Simulation summary

SevenNet-0 (machine-learned potential) run on AlTi2N (P63/mmc), +0.5% equibiaxial strain in (10-10) finished: E_strain = 0.450 meV atom⁻¹, mean in-plane stress (negative in compression) = 1.077 GPa
GFN1-xTB (tight binding) run on zinc-blende indium phosphide (F-43m), -1.2% equibiaxial strain in (001) finished: E_strain = 1.872 meV atom⁻¹, mean in-plane stress (negative in compression) = -0.954 GPa
MACE-MPA-0 (machine-learned potential) run on IrNbGe (Pnma), +1.5% equibiaxial strain in (001) finished: E_strain = 6.481 meV atom⁻¹, mean in-plane stress (negative in compression) = 4.266 GPa
bond-order (force field) run on wurtzite zinc telluride (P63mc), +3% (0001) biaxial strain, out-of-plane dimension fixed finished: E_strain = 17.89 meV atom⁻¹, mean in-plane stress (negative in compression) = 3.125 GPa
GFN1-xTB (tight binding) run on ordered Sn0.5Ge0.25Si0.25 (Cm), -0.8% [100] uniaxial strain finished: E_strain = 0.411 meV atom⁻¹, σ_uniaxial (tensile > 0) = -0.566 GPa
PBEsol run on BaSrZr2O6 (Pmm2), +3% uniaxial strain along [001] finished: E_strain = 6.680 meV atom⁻¹, σ_uniaxial (tensile > 0) = 4.269 GPa
PET-OMAD-S (machine-learned potential) run on AgI (F-43m), +3% biaxial strain in the (001) plane finished: E_strain = 2.718 meV atom⁻¹, mean in-plane stress (negative in compression) = 0.423 GPa
PET-OMAD-S (machine-learned potential) run on tetragonal zirconia, +1.5% (110) biaxial strain, out-of-plane dimension fixed finished: E_strain = 6.545 meV atom⁻¹, mean in-plane stress (negative in compression) = 6.007 GPa